First-principles data

Zn3O2Te (space group Cmc21)
functional: r²SCAN+rVV10
formation energy: -1.15 eV/atom